Formula  Symmetry  System  Method  Remark  Result
tetragonal hafnium nickel phosphide HfNi₄P₂  P4₂/mnm  r2SCAN structure  r2SCAN + SOC + Boltzmann transport with a constant mean free path  the same calculation in r2SCAN missed its lab check  low-field ordinary Hall constant at 295 K for a field applied along the a direction (positive if hole-like) 0.670 ×10⁻¹⁰ m³/C; ordinary Hall coefficient R_0 in the low-field limit (T = 295 K, H ∥ c, negative for electrons) 0.346 ×10⁻¹⁰ m³/C; orientation-averaged normal Hall coefficient at 295 K (low field, negative for n-type conduction) 0.562 ×10⁻¹⁰ m³/C
hexagonal LuNiAl intermetallic  P-62m  r2SCAN structure  HSE06 + Boltzmann transport with a constant relaxation time  the same calculation in r2SCAN missed its lab check on Hall coefficients for a constant mean free path; a component's sign depends on the scattering that is assumed; so anisotropic that a polycrystal's value can lie far from the mean  low-field ordinary Hall constant at 295 K for a field applied along the a direction (positive if hole-like) 2.08 ×10⁻¹⁰ m³/C; ordinary Hall coefficient R_0 in the low-field limit (T = 295 K, H ∥ c, negative for electrons) 1.09 ×10⁻¹⁰ m³/C; orientation-averaged normal Hall coefficient at 295 K (low field, negative for n-type conduction) 1.75 ×10⁻¹⁰ m³/C
hexagonal Hf₅Sn₃ intermetallic  P6₃/mcm  r2SCAN structure  r2SCAN + SOC + Boltzmann transport with a constant relaxation time  the same calculation in r2SCAN missed its lab check on Hall coefficients for a constant mean free path  low-field ordinary Hall constant at 295 K for a field applied along the a direction (positive if hole-like) -0.203 ×10⁻¹⁰ m³/C; ordinary Hall coefficient R_0 in the low-field limit (T = 295 K, H ∥ c, negative for electrons) 14.7 ×10⁻¹⁰ m³/C; orientation-averaged normal Hall coefficient at 295 K (low field, negative for n-type conduction) 4.78 ×10⁻¹⁰ m³/C
HfRuP  P-62m  r2SCAN structure  LAK + Boltzmann transport with a constant mean free path  the same calculation in r2SCAN missed its lab check; a component's sign depends on the scattering that is assumed; so anisotropic that a polycrystal's value can lie far from the mean  low-field ordinary Hall constant at 295 K for a field applied along the a direction (positive if hole-like) 0.310 ×10⁻¹⁰ m³/C; ordinary Hall coefficient R_0 in the low-field limit (T = 295 K, H ∥ c, negative for electrons) 19.6 ×10⁻¹⁰ m³/C; orientation-averaged normal Hall coefficient at 295 K (low field, negative for n-type conduction) 6.74 ×10⁻¹⁰ m³/C
hexagonal LuCd₂ intermetallic  P6/mmm  r2SCAN structure  r2SCAN + SOC + Boltzmann transport with a constant relaxation time  the same calculation in r2SCAN missed its lab check on Hall coefficients for a constant mean free path; the lattice has imaginary phonons at 295 K in one or more functionals; the mean Hall coefficient's sign depends on the scattering that is assumed  low-field ordinary Hall constant at 295 K for a field applied along the a direction (positive if hole-like) -1.04 ×10⁻¹⁰ m³/C; ordinary Hall coefficient R_0 in the low-field limit (T = 295 K, H ∥ c, negative for electrons) 2.71 ×10⁻¹⁰ m³/C; orientation-averaged normal Hall coefficient at 295 K (low field, negative for n-type conduction) 0.210 ×10⁻¹⁰ m³/C
NaCl-type SnAs  -  r2SCAN structure  PBEsol + Boltzmann transport with a constant mean free path  the same calculation in r2SCAN missed its lab check  weak-field ordinary Hall coefficient at 295 K -2.53 ×10⁻¹⁰ m³/C
NbPtGe  Pnma  r2SCAN structure, axes b < a < c  r2SCAN + SOC + Boltzmann transport with a constant mean free path  the same calculation in r2SCAN missed its lab check  low-field ordinary Hall constant at 295 K for a field applied along the a direction (positive if hole-like) 0.416 ×10⁻¹⁰ m³/C; low-field ordinary Hall constant at 295 K for a field applied along the b direction (positive if hole-like) -8.09 ×10⁻¹⁰ m³/C; ordinary Hall coefficient R_0 in the low-field limit (T = 295 K, H ∥ c, negative for electrons) -1.56 ×10⁻¹⁰ m³/C; orientation-averaged normal Hall coefficient at 295 K (low field, negative for n-type conduction) -3.08 ×10⁻¹⁰ m³/C
α-AuSe  -  r2SCAN structure, axes b < c < a  r2SCAN + SOC + Boltzmann transport with a constant relaxation time  the same calculation in r2SCAN missed its lab check on Hall coefficients for a constant mean free path; without dispersion, so weakly bound layers or chains may lie too far apart; a component's sign depends on the scattering that is assumed; so anisotropic that a polycrystal's value can lie far from the mean; numerically unsure, as it hardly conducts in one direction  orientation-averaged normal Hall coefficient at 295 K (low field, negative for n-type conduction) -20.8 ×10⁻¹⁰ m³/C